Calculated properties

AuCaGa2Pd(1 0 0) slab (P4/nmm, No. 129), thickness t = 6.3 Å by PBEsol → work function 3.8 eV